r2SCAN run on YAg(SO4)2 (space group P21/m) finished: 2p orbital population per O atom (occupied states) = 4.9, centre of gravity of the occupied O 2p states with respect to the top of the valence band = -4.52 eV
r2SCAN run on Mg8Pd2Cu (space group #12) finished: 4d orbital population per Pd atom (occupied states) = 9.7, centre of gravity of the occupied Pd 4d states with respect to the Fermi energy = -3.30 eV, 3d orbital population per Cu atom (occupied states) = 9.9, centre of gravity of the occupied Cu 3d states with respect to the Fermi energy = -3.15 eV
r2SCAN+rVV10 run on C30H34 (space group P-1) finished: 2p orbital population per C atom (occupied states) = 3.1, centre of gravity of the occupied C 2p states with respect to the top of the valence band = -5.49 eV, 1s orbital population per H atom (occupied states) = 0.7, centre of gravity of the occupied H 1s states with respect to the top of the valence band = -5.47 eV
r2SCAN run on MgW2Rh9 (space group #123) finished: 5d orbital population per W atom (occupied states) = 4.7, centre of gravity of the occupied W 5d states with respect to the Fermi energy = -3.59 eV, 4d orbital population per Rh atom (occupied states) = 8.2, centre of gravity of the occupied Rh 4d states with respect to the Fermi energy = -3.01 eV